[HSE06] perovskite yttrium chromite, ↑↓↑↓ spin stacking of (110) planes: net spin moment = 0.00 Bohr magnetons per atom
[PBE] PbReSe₄ (space group P3m1), pressurized to 0.5 GPa: net spin moment = 0.14 Bohr magnetons per atom
[PBE] perovskite-type Mn4C (space group Pm-3m) (remark: doubtful): net spin moment = 0.00 Bohr magnetons per atom
[r²SCAN] CdCo₂O₃ (space group P2₁/m): net spin moment = 0.00 Bohr magnetons per atom